First-principles data

RuCo$_{3}$Si$_{8}$ (Pmmm, no. 47) by revPBE (remark: doubtful: it includes the strain energy of another functional's geometry) → energy of formation -0.35 eV/atom
B$_{2}$NP (P$\bar{6}$m2, no. 187) by rev-vdW-DF2 → energy of formation 0.11 eV/atom
CdHgSSe (R3m) by PW91 → energy of formation -0.53 eV/atom
Zr6FeTeS (P-6) by DFT (LDA) (remark: doubtful: it includes the strain energy of another functional's geometry) → energy of formation -0.76 eV/atom
Al2CS (P3m1) by DFT-PBEsol → energy of formation -0.45 eV/atom
RuPtCu2Al8 (C2) by revPBE (remark: doubtful: it includes the strain energy of another functional's geometry) → energy of formation -0.36 eV/atom
SnCdS$_{2}$ (P4/mmm, no. 123) by MACE-MPA-0 (machine-learned potential) → energy of formation -0.43 eV/atom
Zn$_{3}$CaO$_{4}$ (Amm2, no. 38) by SevenNet-l3i5 (machine-learned potential) → energy of formation -1.73 eV/atom